{"formula": "CuZnO2", "sg": "P3m1", "case": "neutral O vacancy (next to 1 Cu and 3 Zn), 36-atom cell, from the pure elements", "xc": "DFT (PBEsol)", "ΔE_f [eV]": 2.8}
{"formula": "AlGaP2", "sg": "P4/mmm", "case": "neutral Al-on-P antisite (next to 4 Al and 2 Ga), 32-atom cell, from the pure elements", "xc": "DFT (PBE)", "remark": "doubtful: it includes the strain energy of another functional's geometry", "ΔE_f [eV]": 1.3}
{"formula": "MoRu2Ir2Al4", "sg": "P3m1, no. 156", "case": "neutral Ru antisite on the Ir site (Ru_{Ir}) (next to 7 Al and 1 Ru), 36-atom host supercell, chemical potentials taken from the elemental phases", "xc": "DFT-LDA", "remark": "doubtful: it includes the strain energy of another functional's geometry", "ΔE_f [eV]": 1.2}
{"formula": "Hf2Zr3NbN6", "sg": "P2/m, no. 10", "case": "neutral O interstitial defect (O_{i}), 24-atom host supercell, chemical potentials taken from the elemental phases", "xc": "DFT (PBE)", "remark": "doubtful: it includes the strain energy of another functional's geometry", "ΔE_f [eV]": 0.1}
{"formula": "TaWSSe3", "sg": "P3m1, no. 156", "case": "neutral Ta monovacancy (V_{Ta}), 24-atom host supercell, chemical potentials taken from the elemental phases", "xc": "rev-vdW-DF2", "ΔE_f [eV]": 4.3}
{"formula": "ScB7N8", "sg": "Cm", "case": "neutral N vacancy (site 4 of 8), 48-atom cell, from the pure elements", "xc": "DFT (PBE)", "remark": "doubtful: it includes the strain energy of another functional's geometry", "ΔE_f [eV]": 5.8}
{"formula": "MoRuN2", "sg": "P63/mmc, no. 194", "case": "neutral Ru monovacancy (V_{Ru}), 32-atom host supercell, chemical potentials taken from the elemental phases", "xc": "DFT-LDA", "remark": "doubtful: it includes the strain energy of another functional's geometry", "ΔE_f [eV]": -1.8}
{"formula": "2H-WS2", "sg": "P63/mmc, no. 194", "case": "neutral S antisite on the W site (S_{W}), W-rich case, periodic cell with 24 atoms", "xc": "MACE-MPA-0 (machine-learned potential)", "remark": "doubtful: it includes the strain energy of another functional's geometry", "ΔE_f [eV]": 6.5}
{"formula": "Ta6SnGe", "sg": "Pm-3", "case": "neutral Ta vacancy, 32-atom cell, from the pure elements", "xc": "DFT (PBEsol)", "ΔE_f [eV]": 2.1}
{"formula": "Cd2Sn2SSe3", "sg": "R3m, no. 160", "case": "neutral Cd monovacancy (V_{Cd}) (next to 3 S and 3 Se), 32-atom host supercell, chemical potentials taken from the elemental phases", "xc": "RPBE", "remark": "doubtful: it includes the strain energy of another functional's geometry", "ΔE_f [eV]": 0.0}
{"formula": "LiSbTe2", "sg": "P-3m1, no. 164", "case": "neutral Sb antisite on the Te site (Sb_{Te}), 36-atom host supercell, chemical potentials taken from the elemental phases", "xc": "SevenNet-l3i5+D3(BJ) (machine-learned potential)", "ΔE_f [eV]": 0.8}
{"formula": "K2TaNbO6", "sg": "P4/mmm, no. 123", "case": "neutral K monovacancy (V_{K}), 30-atom host supercell, chemical potentials taken from the elemental phases", "xc": "DFT (PBEsol)", "ΔE_f [eV]": 4.5}